hybrid DFT (HSE06) run on Ga3Al2P4Sb (Imm2), neutral antisite gallium on the aluminum sublattice (Ga_Al) (next to 2 P and 2 Sb), 50-atom supercell finished: computed widest gap near the Fermi level = 1.472 eV, computed gap between filled and empty levels = 1.472 eV
hybrid DFT (HSE06) run on InAl2As3 (P1), germanium dopant on an indium site (Ge_In) (site 2 of 2), 1 out of 4 finished: computed widest gap near the Fermi level = 0.666 eV, computed gap between filled and empty levels = 0.000 eV
BEEF-vdW run on ZnGaNO (Pmc21), neutral antisite gallium on the zinc sublattice (Ga_Zn), 32-atom supercell finished: computed widest gap near the Fermi level = 1.284 eV, computed gap between filled and empty levels = 0.000 eV
HISS run on Ga3AlP2As2 (Cmm2), neutral Al-on-As antisite, 32-atom cell finished: computed widest gap near the Fermi level = 0.272 eV, computed gap between filled and empty levels = 0.134 eV, largest spin moment on one atom = 0.297 μB
DD-r2SCANH run on MgBeZn2O4 (I-42m) finished: computed widest gap near the Fermi level = 5.148 eV, computed gap between filled and empty levels = 5.148 eV
SCAN run on In3Al2PSb4 (Cm) finished: computed widest gap near the Fermi level = 0.315 eV, computed gap between filled and empty levels = 0.315 eV
DD-r2SCANH run on Cs2HfBrI5 (I4mm), neutral H interstitial, 36-atom cell (remark: doubtful: the k-mesh, or the interpolation on it, may be too coarse) finished: computed widest gap near the Fermi level = 2.604 eV, largest spin moment on one atom = 0.426 μB
hybrid DFT (HSE06) run on wolframite-type indium orthovanadate (P2/c), beryllium dopant on an indium site (Be_In), 1 out of 4 (remark: doubtful) finished: computed widest gap near the Fermi level = 1.976 eV